Crystal	System	Method	Remark	Si 2p core-level shift relative to the mean binding energy inside defect-free Si [eV]	Silicon 2p chemical shift excluding final-state screening, referred to the average photoemission line inside the Si without the defect [eV]	Final-state relaxation part of the Si 2p chemical shift vs. the average line inside defect-free silicon [eV]
SiO2 on (001) silicon	Si atom (bonded to 1 H at 1.48 Å and 3 Si at 2.33 to 2.34 Å; bonded to the added H; 1.9 Å into the Si from the interface) at P on Si's site with added H (charge 0; 3.2 Å into the Si from the interface) in a stack	PBEsol ΔSCF on HSE06 geometries	atoms' shifts narrowly missed their lab check; one small model of the interface; the frozen core made Si's shifts 12% too large in test molecules	-0.21	-0.42	0.21